Computed values

Q: What does r2SCAN with HSE06 band edges give for interstitial Si in Zn4SeS3 (P-43m) (an ordered alloy, in the growth that favours it most, with chemical potentials relative to the elements of 0 eV for Si) (remark: a lower state may be missing; not checked against measurements)?
A: The formation energy at the VBM for charge state +2 is 1.39 eV, the formation energy at the VBM for charge state +1 is 2.77 eV, the formation energy at the VBM for charge state 0 is 4.27 eV, the formation energy at the VBM for charge state -1 is 6.99 eV, the formation energy at the VBM for charge state -2 is 9.82 eV and the defect formation energy with EF halfway between the VBM and CBM is 4.27 eV.

Task: estimate the LAK on r2SCAN geometries result for an O atom (bonded to 1 Ga and 2 Zn; 3.12 Å from the defect) at an O vacancy holding one H (charge +1; as H on metal; the missing O was bonded to 1 Ga and 3 Zn; nearest metals Zn at 1.7 Å, Zn at 2.1 Å, Ga at 2.7 Å, Zn at 2.7 Å and Ga at 3.5 Å) in amorphous 1:3:6 indium-gallium-zinc oxide (remark: such values missed their lab check; a learned potential made the glass).
Answer: ¹⁷O quadrupolar coupling constant C_Q 3.36 MHz

Q: What does ωB97M(2) with measured sublimation enthalpies give for the reaction 1/2 [Cu(iPr-amd)]2(g) + [Al(CH3)2Cl]2(g) → Cu(s) + Al(iPr-amd)Cl2(g) + Al(CH3)3(g) + CH3(g) (iPr-amd: N,N'-diisopropylacetamidinate) (remark: the same calculation in ωB97M-V missed its lab check)?
A: The reaction enthalpy ΔH at T = 298 K is 1.38 eV.

Task: estimate the r2SCAN+rVV10 result for a shorted FeCAP made of (001)-oriented Pca21 Hf0.5Zr0.5O2 and W(110) electrodes (8 cation planes thick, ordered alloy, bcc W strained to fit the film, abrupt single-domain model, polarization counted from cubic fluorite, with Zr in place of all the outermost cations at its top interface, at the bottom electrode) (remark: this method missed its lab check; includes any change in the interface's bonding).
Answer: Φn(P away from electrode) − Φn(P toward electrode) -0.47 eV and effective screening length λ_eff -0.035 Å

Task: estimate the binary-encounter-Bethe (BEB) theory on G0W0 levels//ωB97X-D3(BJ) result for gaseous Zn(allyl)Cl (name: (allyl)chlorozinc) (remark: not checked against measurements).
Answer: electron kinetic energy at the ionisation cross-section peak (E_peak) 76 eV

Q: What does PBEsol give for the band of the twist of SiH2 bonded to two O (mixed with the bend of OH bonded to two Zn; one mode per cell) at the reacting site after the step O-H* + O-SiH2(NHtBu)* → (O)2SiH2* + tBuNH2 (earlier: SiH2(NHtBu)2 binds at O-H and loses NHtBu as tBuNH2) on OH-terminated amorphous InGaZnO4 (6.9 OH nm⁻²) (1.2 nm² supercell) (remark: such values missed their lab check in r2SCAN+rVV10; one small patch, and a learned potential made the glass; the product may have lower forms)?
A: The harm. freq. is 699 cm⁻¹.

Task: estimate the r2SCAN on r2SCAN+rVV10 geometries result for gadolinium substituted on the hafnium site at the 180° domain wall on (110) in ferroelectric Pca2_1 Hf0.5Zr0.5O2 (reversed-tetragonal wall with registered polar layers, cation planes ordered alternately along c, Q = -1, defect located at (0, 0, 0) in the non-polar parent's cell, one defect per 74 Å² of domain wall) (remark: not checked against measurements; uncorrected for its images' field, which can attract the wall).
Answer: E_bind (defect–wall, positive when attractive) 0.052 eV and magnitude of the energy change of the defect from one domain to the other 0.000 eV

Task: estimate the r2SCAN+rVV10 result for the band of the bend of CH bonded to two C and Pt (mixed with the bend of CH bonded to two C and Ir; the 3rd highest in wavenumber of 4 such; 2 modes per cell) at the reacting site after the step Pt(MeCp)Me3 → Pt(MeCp)Me2* + Me* on Ir(111) with no preadsorbed species (1.0 nm² supercell) (remark: such values missed their lab check in r2SCAN+rVV10; other bonds also changed, which the equation doesn't show; the product may have lower forms).
Answer: position of the band's lowest-lying mode in the harmonic approximation 905 cm⁻¹ and upper end of the band's harmonic frequency range 925 cm⁻¹